At the DFT-r2SCAN level, V<sub>2</sub>Cu<sub>3</sub>Sb<sub>4</sub> (vanadium copper antimonide) [P6<sub>3</sub>/mmc] shows a Fermi-level DOS including spin-orbit effects of 0.29 per eV per atom.
According to DFT-r2SCAN, La<sub>3</sub>Mg<sub>2</sub>Ga<sub>9</sub> intermetallic [Immm] has an atomic volume of 21.0 Å3/atom.
At the r²SCAN+U level, Sc<sub>2</sub>CrF<sub>8</sub> (scandium chromium fluoride) [C2/m] shows a Cr–F nearest-neighbor distance of 1.93 angstrom and a Sc–F nearest-neighbor distance of 1.98 angstrom.
According to DFT-r2SCAN, Ca<sub>2</sub>FeRh<sub>2</sub> intermetallic [Immm] has a single-crystal elastic constant C44 of 24.7 GPa, a single-crystal elastic constant C55 of 30.0 GPa and a single-crystal elastic constant C66 of 43.7 GPa.
At the DFT-r2SCAN level, Sr<sub>2</sub>RuZnN (strontium ruthenium zinc nitride) [P4/mmm] shows an E<sub>form</sub> of -0.39 eV per atom.
According to DFT-r2SCAN, Ca<sub>5</sub>Au<sub>2</sub>Sb (calcium gold antimonide) [I4/mcm] has a single-crystal elastic constant C11 of 69.9 GPa, a single-crystal elastic constant C12 of 24.3 GPa, a single-crystal elastic constant C13 of 30.5 GPa, a single-crystal elastic constant C33 of 46.4 GPa, a single-crystal elastic constant C44 of 23.8 GPa and a single-crystal elastic constant C66 of 21.4 GPa.
At the DFT-r2SCAN level, ordered TiFePtGa<sub>0.5</sub>Al<sub>0.5</sub> [P-4m2] shows an atomic volume of 13.9 Å3/atom.
According to DFT-r2SCAN, ordered NiGe<sub>0.75</sub>Si<sub>0.25</sub> [P2<sub>1</sub>/m] has a Ni–Si nearest-neighbor distance of 2.26 angstrom and a Ni–Ge nearest-neighbor distance of 2.32 angstrom.